Calculated properties

We ran r2SCAN+U+rVV10 shifted to the HSE06 gap on Cs2Co(CO3)2 in C2/m, No. 12 and found that its n(589 nm, E ⊥ ab) is 1.62, its index of refraction at 3° to the a-axis for a wavelength of 589 nm is 1.77 and its real part of the refractive index for E ∥ b at 589 nm is 1.78.

We ran HSE on CsCuRhCl6 in C2, No. 5 and found that its computed energy band gap is 2.42 eV.

When LiTl(IO3)4 in P-1, No. 2 is calculated with r2SCAN+SOC, the valence-band spin splitting is 0.00 meV, the valence-band spin-splitting strength α_v is 0.00 eV Å, the spin splitting Δ_CB is 0.00 meV and the conduction-band spin-splitting constant α is 0.00 eV Å.

When Sr5Zn3 in I4/mcm is calculated with r²SCAN, the bulk modulus K is 22 GPa.

We ran r²SCAN on Ca4DyO(BO3)3 in Cm, No. 8 and found that its DOS effective mass m_d* of the conduction band is 0.67 m_e, its CB effective density of states at 300 K is 1.4e+19 cm⁻³, its ΔE to next CB is 0.73 eV, its hole mass is 3.9 m_e, its m*_DOS,h is 4.6 m_e and its N_v at 300 K is 2.5e+20 cm⁻³.

We ran r²SCAN on LuPdSn in P-62m, No. 189 and found that its average volume of lutetium atoms by Bader partitioning is 15.2 Å³, its average volume of palladium atoms by Bader partitioning is 23.4 Å³ and its average volume of tin atoms by Bader partitioning is 23.8 Å³.

When NaPb in I41/acd, No. 142 is calculated with r²SCAN, the DOS effective mass m_d* of the conduction band is 0.63 m_e, the CB effective density of states at 300 K is 1.3e+19 cm⁻³, the ΔE to next CB is 0.00 eV, the hole mass is 0.16 m_e, the m*_DOS,h is 0.22 m_e and the N_v at 300 K is 2.6e+18 cm⁻³.

We ran r²SCAN on Ni2RhCu in Cm, No. 8 and found that its magnetization is 0.52 T and its spin polarization at the Fermi level is -44 %.

We ran HSE on Dy3TmS6 in R-3, No. 148 (remark: 4f levels left out) and found that its computed energy band gap is 3.62 eV.

We ran r²SCAN on SrAg6O4 in Pnna, No. 52 and found that its m_e* along b is 0.80 m_e, its electron effective mass along a is 1.1 m_e and its electron effective mass along c is 1.9 m_e.

We ran r²SCAN on U2Os3Si5 in C2/c, No. 15 and found that its average volume of uranium atoms by Bader partitioning is 19.4 Å³, its average volume of osmium atoms by Bader partitioning is 21.1 Å³ and its average volume of silicon atoms by Bader partitioning is 12.8 Å³.

When C6H6BrNO2 in P21/c, No. 14 is calculated with r2SCAN+rVV10 shifted to the HSE06 gap, the principal refractive index at 589 nm (axis close to the bc-plane normal) is 1.58, the real part of the refractive index for E ∥ b at 589 nm is 1.92 and the refractive index (589 nm, 8° from c) is 1.97.

When BaCaPd2As2 in P-3m1 is calculated with r²SCAN, the formation enthalpy is -1.06 eV per atom.

We ran r²SCAN on InZrF5 in C2/c, No. 15 and found that its number of 5s electrons per indium atom in filled states is 1.8, its indium 5s band centre (filled states only, valence band top at zero) is -0.99 eV, its number of 5p electrons per indium atom in filled states is 0.4, its indium 5p band centre (filled states only, valence band top at zero) is -3.93 eV, its number of 4d electrons per zirconium atom in filled states is 1.5 and its zirconium 4d band centre (filled states only, valence band top at zero) is -5.65 eV.

When C14H18N3OP in Cmc21, No. 36 is calculated with r2SCAN+rVV10, the mean Bader charge on carbon atoms is 0.07 e, the mean Bader charge on hydrogen atoms is 0.10 e, the mean Bader charge on phosphorus atoms is 3.71 e, the mean Bader charge on oxygen atoms is -1.54 e and the mean Bader charge on nitrogen atoms is -1.64 e.

We ran r2SCAN shifted to the HSE06 gap on Sr3B2N4 in P212121, No. 19 and found that its a-axis refractive index at 589 nm is 2.00, its real part of the refractive index for E ∥ b at 589 nm is 2.18 and its real part of the refractive index for E ∥ c at 589 nm is 1.95.

When LaPdBi in P63mc, No. 186 is calculated with r2SCAN+rVV10, the average volume of lanthanum atoms by Bader partitioning is 22.8 Å³, the average volume of palladium atoms by Bader partitioning is 24.0 Å³ and the average volume of bismuth atoms by Bader partitioning is 31.2 Å³.

When TmMnGe in P-62m is calculated with r²SCAN, the average volume of thulium atoms by Bader partitioning is 16.0 Å³, the average volume of manganese atoms by Bader partitioning is 16.1 Å³ and the average volume of germanium atoms by Bader partitioning is 25.1 Å³.

When SrCoO3 in C2/c, No. 15 is calculated with r2SCAN+U, the electron effective mass is 17.00 m_e.

We ran r²SCAN on V3Mn8Al in P3m1, No. 156 and found that its V/N is 13.2 Å³ per atom.

When ThPa2Fe in Cmcm is calculated with r²SCAN, the Th 6d projected DOS at the Fermi level (states/eV per Th atom) is 0.52, the Th 5f projected DOS at the Fermi level (states/eV per Th atom) is 0.27, the Pa 6d projected DOS at the Fermi level (states/eV per Pa atom) is 0.52, the Pa 5f projected DOS at the Fermi level (states/eV per Pa atom) is 1.01 and the Fe 3d projected DOS at the Fermi level (states/eV per Fe atom) is 0.40.

We ran r2SCAN+rVV10 on NH4B6PO10(OH)4·H2O in P-1, No. 2 and found that its number of 2p electrons per nitrogen atom in filled states is 4.2, its nitrogen 2p band centre (filled states only, valence band top at zero) is -5.89 eV, its number of 1s electrons per hydrogen atom in filled states is 0.4, its hydrogen 1s band centre (filled states only, valence band top at zero) is -6.05 eV, its number of 2p electrons per boron atom in filled states is 1.1 and its boron 2p band centre (filled states only, valence band top at zero) is -5.07 eV.

We ran r²SCAN on CaLaPd4In2 in P-6m2 (remark: metallic, and in good metals electrons carry most of the heat) and found that its ratio of bulk modulus to shear modulus is 2.60, its speed of sound (longitudinal) is 3.80 km s⁻¹, its sound velocity v_T (shear mode) is 1.92 km s⁻¹, its Debye sound velocity v_D is 2.15 km s⁻¹, its Debye temperature (Θ_D) is 231 K and its minimum phonon thermal conductivity is 0.55 W m⁻¹ K⁻¹.

When BaCa3Ir in Pm-3m, No. 221 is calculated with r²SCAN, the first-neighbor distance r(Ca–Ir) is 2.84 Å and the first-neighbor distance r(Ba–Ca) is 4.02 Å.

When Cu2HgSnS4 in Pmn21, No. 31 is calculated with r²SCAN, the formation enthalpy is -0.38 eV per atom.

We ran r2SCAN+rVV10 on CaSb3 in P-1, No. 2 (remark: metallic, and in good metals electrons carry most of the heat) and found that its ratio of bulk modulus to shear modulus is 1.58, its speed of sound (longitudinal) is 3.48 km s⁻¹, its sound velocity v_T (shear mode) is 2.04 km s⁻¹, its Debye sound velocity v_D is 2.26 km s⁻¹, its Debye temperature (Θ_D) is 217 K and its minimum phonon thermal conductivity is 0.44 W m⁻¹ K⁻¹.

We ran r²SCAN on Sc5CoPt2In2 in P4/mbm, No. 127 and found that its N(E_F) with SOC is 0.60 per eV per atom.

We ran r²SCAN on Ca2MgNi2 in Immm, No. 71 and found that its stiffness coefficient c11 is 87.4 GPa, its stiffness coefficient c12 is 42.2 GPa, its stiffness coefficient c13 is 42.4 GPa, its stiffness coefficient c22 is 87.0 GPa, its stiffness coefficient c23 is 22.3 GPa and its stiffness coefficient c33 is 75.6 GPa.

When CsAg2AlF6 in R-3, No. 148 is calculated with r²SCAN, the average volume of cesium atoms by Bader partitioning is 33.8 Å³, the average volume of silver atoms by Bader partitioning is 20.9 Å³, the average volume of aluminum atoms by Bader partitioning is 3.0 Å³ and the average volume of fluorine atoms by Bader partitioning is 14.0 Å³.

We ran r2SCAN shifted to the HSE06 gap on MgHF in Pmn21, No. 31 and found that its optical absorption edge at 1 μm⁻¹ (direct transitions only) is 6.72 eV, its computed absorption onset energy minus bandgap is 0.67 eV, its optical absorption edge at 10 μm⁻¹ (direct transitions only) is 6.94 eV, its direct absorption coefficient at 589 nm is 0.00 per μm and its theoretical maximum power conversion efficiency of a 0.5 μm thick solar cell from direct absorption is 0.0 %.

When Sc2Ir3PtSi4 in P-4m2, No. 115 is calculated with r²SCAN, the rigidity modulus is 62.9 GPa, the elastic modulus (E) is 171 GPa, the Poisson ratio (ν) is 0.36, the mass density is 10.2 g cm⁻³, the B is 195 GPa and the universal elastic anisotropy index is 0.13.

When Rb2Na2BaBi2 in R-3m, No. 166 is calculated with r2SCAN shifted to the HSE06 gap+SOC, the computed absorption onset energy minus bandgap is 0.35 eV, the optical absorption edge at 10 μm⁻¹ (direct transitions only) is 1.32 eV, the direct absorption coefficient at 589 nm is 30 per μm and the theoretical maximum power conversion efficiency of a 0.5 μm thick solar cell from direct absorption is 0.9 %.